Computed values

wurtzite Al0.75Sc0.25N with silicon substituted on 6.25% of cation sites and a compensating cation-vacancy concentration of 2.08% of cation sites, (0001) film, equibiaxial strain -2%, one SQS realization, cell contents Al32Sc12Si3N48 by DFT-LDA (remark: not checked against measurements) -> open-circuit LA velocity along c, vL^D 9.37 km/s